DFT results

Task: estimate the LDA result for GaAlNP (P3m1, #156).
Answer: elastic constant C44 50.54 GPa, Hill-averaged Poisson ratio 0.295, hardness (Vickers, empirical estimate) 7.977 GPa, longitudinal wave velocity of the polycrystalline aggregate 6.860 km/s, transverse sound velocity v_t of the polycrystalline aggregate 3.696 km/s and Θ_D (elastic) 495.8 K

Q: What does LDA give for TiZrSnS6 (Cm)?
A: The calculated smallest direct gap is 0.599 eV.

Task: estimate the PET-OMAD-S (machine-learned potential) result for Cd3Sn2SeTe4 (I4mm, #107).
Answer: enthalpy of formation -0.30 eV atom⁻¹

Q: What does HSE give for BaCuAuF6 (C2, #5)?
A: The magnetic moment per atom is 0.00 μB per atom.

Task: estimate the LDA result for YPb2 (Cmcm, #63).
Answer: D(E) averaged from about 0.2 eV below to about 0.2 eV above E_F 0.498 states/eV per atom

Q: What does HSE give for CaMg3H4N4 (P2, #3) (remark: without LO-TO splitting)?
A: The highest-frequency Γ mode without LO–TO splitting is 3320 1/cm.

Q: What does r²SCAN+SOC give for Cd4MgZnSe5Te (Cm, #8) (-3% biaxial strain in the (001) plane)?
A: The E(ε) − E(0) is 10.89 meV per atom and the average in-plane normal stress (+ tensile, − compressive) is -2.091 GPa.

Task: estimate the r²SCAN+SOC result for CaScRh2 (P4/mmm, #123) (remark: doubtful: it includes the strain energy of another functional's geometry).
Answer: enthalpy of formation -0.72 eV atom⁻¹